Calculations on the V$_\text{C}$ (q = 0) defect in SnGe$_2$C (P$\bar{6}$m2, hexagonal) (supercell size: 32 atoms) with DFT-r2SCAN yield a displacement d$_{max}$ of the most displaced host atom of 0.858 Å.

With DFT-r2SCAN, we obtain for the Cu$_\text{i}$ (q = 0) defect in CsRhSe$_2$ (R3m, rhombohedral) (supercell size: 28 atoms) a displacement d$_{max}$ of the most displaced host atom of 0.123 Å.

Calculations on the Ga$_\text{i}$ (q = 0) defect in In$_4$Ga$_2$N$_5$As (P1, triclinic) (supercell size: 24 atoms) with DFT-r2SCAN (remark: doubtful: a label or description may not fit the structure that was computed) yield a displacement d$_{max}$ of the most displaced host atom of 2.818 Å.

With DFT-PBEsol, we obtain for a neutral C interstitial in Sc2VPt9 (P4/mmm) (24-atom cell) a displacement d$_{max}$ of the most displaced host atom of 0.165 Å.

Calculations on the C$_\text{i}$ (q = 0) defect in HfTa$_3$Si$_2$ (Fmm2, orthorhombic) (supercell size: 36 atoms) with DFT-r2SCAN yield a displacement d$_{max}$ of the most displaced host atom of 0.337 Å.

With DFT-r2SCAN, we obtain for the Li$_\text{i}$ (q = 0) defect in Ga$_2$AlB$_5$N$_8$ (Pm, monoclinic) (supercell size: 32 atoms) a displacement d$_{max}$ of the most displaced host atom of 0.145 Å.

Calculations on the H$_\text{i}$ (q = 0) defect in ThNAt (P4/nmm, tetragonal) (supercell size: 24 atoms) with r2SCAN+D3(BJ) yield a displacement d$_{max}$ of the most displaced host atom of 0.026 Å.

With DFT-r2SCAN, we obtain for the O$_\text{i}$ (q = 0) defect in Mg$_2$CdZnSe$_4$ (P3m1, trigonal) (supercell size: 32 atoms) a displacement d$_{max}$ of the most displaced host atom of 0.761 Å.

Calculations on the V$_\text{Pt}$ (q = 0) defect (4-fold site) in Sr$_2$Pt$_4$Si$_3$ (C2, monoclinic) (supercell size: 36 atoms) with DFT-r2SCAN (remark: doubtful: the cells may differ in a second way, such as a distortion that only some of them made, so their differences needn't come from the stated change) yield a displacement d$_{max}$ of the most displaced host atom of 0.257 Å.

Calculations on the V$_\text{Sc}$ (q = 0) defect (site 2 of 3) in MgSc$_5$Pt$_4$ (P4/mmm, tetragonal) (supercell size: 40 atoms) with DFT-r2SCAN yield a displacement d$_{max}$ of the most displaced host atom of 2.670 Å.

With DFT-PBEsol, we obtain for the Sb$_\text{i}$ (q = 0) defect in LaMnSbO$_6$ (P312, trigonal) (supercell size: 27 atoms) a displacement d$_{max}$ of the most displaced host atom of 2.131 Å.

With DFT-r2SCAN, we obtain for a neutral P vacancy (site 2 of 7) in Ga4B3P7 (Cm) (42-atom cell) a displacement d$_{max}$ of the most displaced host atom of 0.465 Å.

With DFT-r2SCAN, we obtain for a neutral S interstitial in Pb4SnS4Se (Cm) (30-atom cell) a displacement d$_{max}$ of the most displaced host atom of 1.020 Å.

Calculations on the C$_\text{i}$ (q = 0) defect in Y$_2$AuZn$_3$Ga$_4$ (P$\bar{4}$m2, tetragonal) (supercell size: 30 atoms) with DFT-r2SCAN yield a displacement d$_{max}$ of the most displaced host atom of 0.250 Å.

With DFT-HSE06, we obtain for a neutral F interstitial in SrCaCr2O8 (I-4m2) (36-atom cell) a displacement d$_{max}$ of the most displaced host atom of 0.780 Å.

With DFT-r2SCAN, we obtain for the Al$_\text{i}$ (q = 0) defect in Al$_4$As$_3$Sb (P3m1, trigonal) (supercell size: 64 atoms) a displacement d$_{max}$ of the most displaced host atom of 0.294 Å.

Calculations on the Au$_\text{i}$ (q = 0) defect in InAu$_2$Bi (Pm, monoclinic) (supercell size: 24 atoms) with DFT-r2SCAN yield a displacement d$_{max}$ of the most displaced host atom of 0.993 Å.

With DFT-PBEsol, we obtain for the N$_\text{i}$ (q = 0) defect in Sc$_4$CN (P2/m, monoclinic) (supercell size: 24 atoms) a displacement d$_{max}$ of the most displaced host atom of 0.129 Å.

Calculations on the F$_\text{i}$ (q = 0) defect in RbNaPtF$_6$ (P312, trigonal) (supercell size: 27 atoms) with DFT-r2SCAN yield a displacement d$_{max}$ of the most displaced host atom of 0.628 Å.

Calculations on a neutral N interstitial in Co2NiAl3 (P4/mmm) (24-atom cell) with DFT-r2SCAN yield a displacement d$_{max}$ of the most displaced host atom of 0.398 Å.

With DFT-HSE06, we obtain for the S$_\text{i}$ (q = 0) defect in anhydrite III (CaSO$_4$) (P6$_4$22, hexagonal) (supercell size: 54 atoms) a displacement d$_{max}$ of the most displaced host atom of 1.213 Å.

With DFT-r2SCAN, we obtain for a neutral Li interstitial in cubic SrTiO3 (Pm-3m) (40-atom cell) (remark: doubtful: the cell's symmetry or starting geometry may have kept it from a lower structure) a displacement d$_{max}$ of the most displaced host atom of 0.329 Å.

With DFT-r2SCAN, we obtain for a neutral Ti interstitial in Ba2TiNbO6 (Fm-3m) (40-atom cell) a displacement d$_{max}$ of the most displaced host atom of 0.413 Å.

Calculations on the Al$_\text{i}$ (q = 0) defect in Al$_2$SnWO$_8$ (Cm, monoclinic) (supercell size: 36 atoms) with DFT-PBEsol yield a displacement d$_{max}$ of the most displaced host atom of 2.598 Å.

With DFT-r2SCAN, we obtain for the H$_\text{i}$ (q = 0) defect in Au$_3$Cu$_5$Sn$_8$ (P$\bar{3}$m1, trigonal) (supercell size: 48 atoms) a displacement d$_{max}$ of the most displaced host atom of 0.239 Å.

Calculations on the He$_\text{i}$ (q = 0) defect in Rb$_2$ReCl$_6$ (Fm$\bar{3}$m, cubic) (supercell size: 36 atoms) with DFT-r2SCAN (remark: not the ground state) yield a displacement d$_{max}$ of the most displaced host atom of 0.013 Å.

Calculations on the N$_\text{i}$ (q = 0) defect in MnPt$_5$P (P4/mmm, tetragonal) (supercell size: 28 atoms) with DFT-r2SCAN yield a displacement d$_{max}$ of the most displaced host atom of 0.130 Å.

Calculations on the V$_\text{Rb}$ (q = 0) defect in Rb$_2$Zn$_3$S$_4$ (Ibam, orthorhombic) (supercell size: 36 atoms) with DFT-r2SCAN yield a displacement d$_{max}$ of the most displaced host atom of 0.355 Å.

Calculations on a neutral F interstitial in Pb6SSe2Te3 (P1) (24-atom cell) with DFT-PBEsol yield a displacement d$_{max}$ of the most displaced host atom of 0.269 Å.

Calculations on the Pd$_\text{i}$ (q = 0) defect in Ba$_2$Pd$_3$AuSn$_4$ (P$\bar{4}$m2, tetragonal) (supercell size: 30 atoms) with DFT-r2SCAN yield a displacement d$_{max}$ of the most displaced host atom of 0.391 Å.

Calculations on the Xe$_\text{i}$ (q = 0) defect in Ba$_2$LaCu$_5$S$_6$ (C2/m, monoclinic) (supercell size: 42 atoms) with DFT-PBEsol yield a displacement d$_{max}$ of the most displaced host atom of 3.442 Å.

With DFT-r2SCAN, we obtain for the Ca$_\text{i}$ (q = 0) defect in Ca$_5$InGa$_2$ (Fmmm, orthorhombic) (supercell size: 32 atoms) a displacement d$_{max}$ of the most displaced host atom of 0.564 Å.